crystal & symmetry & case & method & remark & result \\
\hline
Sn$_3$Cu$_8$AsS$_{12}$ & P1 & (110) surface & DFT-r2SCAN & - & surface energy 0.37 J/m2 \\
Y$_5$P$_4$Se & Immm & - & DFT-r2SCAN & - & net moment 0.00 μB/atom \\
Pt$_8$V & I4/mmm & - & DFT-r2SCAN & - & bulk modulus 272 GPa \\
Ga$_3$Rh$_4$Si & R3 & - & DFT-r2SCAN & - & net moment 0.00 μB/atom \\
In$_2$BeSe$_4$ & I-4 & (110) surface & r²SCAN+rVV10 & may be polar & surface energy 0.70 J/m2 \\
HgCu$_2$GeTe$_3$Se & Cm & (010) surface & r²SCAN+rVV10 & - & surface energy 0.51 J/m2 \\
Ho3TlC & Pm-3m & (310) surface & r²SCAN+rVV10 & - & surface energy 1.74 J/m2 \\
zircon-type ScPO$_4$ & I4$_1$/amd & - & DFT-r2SCAN & - & shear modulus 88 GPa; Young's modulus 226 GPa \\
GaMg$_7$ & Pmmn & - & DFT-r2SCAN & - & density 2.33 g/cm³; energy above competing phases 27 meV/atom; cohesive energy 1.89 eV/atom; states at Fermi level 0.34 per eV per atom \\
PtRh$_5$ & Cmmm & - & DFT-r2SCAN & - & volume 14.0 Å³/atom \\
V$_2$Li$_2$Si$_5$O$_{13}$ & P-1 & - & DFT-r2SCAN & - & largest atomic moment 2.29 μB; magnetisation 0.00 T; lead of parallel spins over the best other order -24 meV per magnetic atom \\
W$_5$VY$_{36}$O$_{72}$ & P-1 & - & DFT-r2SCAN & - & volume 13.4 Å³/atom \\